At the r2SCAN+rVV10 level, SiHMe3 adsorbed on Mo(110), with half a layer of O in threefold hollows (2×1) (coverage 0.89 per nm², intact) (remark: at best metastable, as a reacted form is lower in r2SCAN+rVV10) shows a length of the shortest adsorbate-to-surface H-Mo bond of 1.99 Å, a largest-magnitude change in Si-H bond length on adsorption (signed) of 0.093 Å and a largest-magnitude change in Si-C bond length on adsorption (signed) of -0.016 Å.